Simulation summary

Task: estimate the DFT-PBE result for ordered Mg₀.₅Zn₀.₅O [R3̄m, No. 166].
Answer: reciprocal of the direction-averaged inverse hole effective mass 1.156 m0